First-principles data

## FeNbTe (F-43m)
r²SCAN+rVV10 results
enthalpy of formation: 0.06 eV per atom

## InMo2Ti (P42/mmc)
r2SCAN meta-GGA results
enthalpy of formation: 0.02 eV per atom

## Mn3ScP3 (P21/m)
r²SCAN+rVV10 results
enthalpy of formation: -0.65 eV per atom

## WNbSrTe5 (P-1)
r2SCAN meta-GGA results
enthalpy of formation: -0.58 eV per atom

## Mn4Al3Si5 (C2)
r2SCAN meta-GGA results
enthalpy of formation: -0.21 eV per atom

## SnMgTl2Te4 (C2/c)
r²SCAN+rVV10 results
enthalpy of formation: -0.43 eV per atom

## bismuth sesquioxide (Bi2O3) (P-3m1)
r2SCAN meta-GGA results
enthalpy of formation: -1.18 eV per atom
measured: Bi2O3 (monoclinic, P21/c): formation enthalpy -574 kJ/mol, or -1.19 eV/atom (298 K)

## Cu4NiP2 (Ibam)
r²SCAN+rVV10 results
enthalpy of formation: -0.14 eV per atom